* Rb2HgTe2 (space group Ibam, no. 72): r2SCAN+rVV10 shifted to the HSE06 gap refractive index at 589 nm (along a) 2.56, refractive index at 589 nm (along b) 2.62, refractive index at 589 nm (along c) 2.75
* K3BiNp2Se6 (space group C2/m, no. 12): r2SCAN+rVV10 shifted to the HSE06 gap refractive index at 589 nm (nearly perpendicular to the ab plane) 2.42, refractive index at 589 nm (along b) 2.68, refractive index at 589 nm (at 4° from a) 2.89
* Li3DyHo2Te6 (space group C2/m, no. 12): r2SCAN+rVV10 shifted to the HSE06 gap refractive index at 589 nm (perpendicular to the ab plane) 2.96, refractive index at 589 nm (along b) 3.23, refractive index at 589 nm (along a) 3.23
* Zn3V2O8 (space group Cmce): r2SCAN shifted to the HSE06 gap refractive index at 589 nm (along a) 2.23, refractive index at 589 nm (along b) 2.19, refractive index at 589 nm (along c) 2.21
* Li3BiS3 (space group R-3, no. 148): r2SCAN shifted to the HSE06 gap refractive index at 589 nm (across c) 2.74, refractive index at 589 nm (along c) 2.79
* MgIn2N2 (space group R-3m, no. 166): r2SCAN shifted to the HSE06 gap refractive index at 589 nm (across c) 2.96, refractive index at 589 nm (along c) 3.25
* stannite-type copper magnesium tin selenide: r2SCAN shifted to the HSE06 gap refractive index at 589 nm (across c) 3.00, refractive index at 589 nm (along c) 3.44
* C15H9ClO2 (space group P-1, no. 2): r2SCAN+rVV10 shifted to the HSE06 gap refractive index at 589 nm (nearly perpendicular to the bc plane) 1.52, refractive index at 589 nm (at 8° from b) 2.05, refractive index at 589 nm (at 14° from c) 2.55